Crystal & Symmetry & Case & Functional & Result \\
\hline
AgNiSn & I4/mmm, No. 139 & - & WC & N(E) within ~0.2 eV of E$_F$ 0.664 states/eV per atom \\
1T-tantalum(IV) sulfide & P$\bar{3}$m1, No. 164 & (0001)-plane biaxial strain: +2.4% & LDA (VWN)+SOC & N(E) within ~0.2 eV of E$_F$ 0.623 states/eV per atom; average Fermi velocity 4.501 10⁵ m/s \\
ordered YP$_{0.75}$Sb$_{0.25}$ & Cmmm, No. 65 & - & rVV10+U & N(E) within ~0.2 eV of E$_F$ 0.124 states/eV per atom \\
NiRuTaZn & F$\bar{4}$3m, No. 216 & - & r2SCAN meta-GGA & N(E) within ~0.2 eV of E$_F$ 0.705 states/eV per atom; average Fermi velocity 3.561 10⁵ m/s \\
ordered HgS$_{0.25}$Se$_{0.5}$Te$_{0.25}$ & C2/m, No. 12 & using the Sn$_4$SSe$_2$Te cell parameters & HSE06 hybrid DFT & N(E) within ~0.2 eV of E$_F$ 0.161 states/eV per atom \\
ScGaAl & Pmma & - & r²SCAN+SOC & N(E) within ~0.2 eV of E$_F$ 0.364 states/eV per atom \\
Ba3Si5 & P-62m & - & DFT-LDA & N(E) within ~0.2 eV of E$_F$ 0.357 states/eV per atom \\
Ag$_3$AuCa & I4mm, No. 107 & - & r2SCAN meta-GGA & N(E) within ~0.2 eV of E$_F$ 0.377 states/eV per atom \\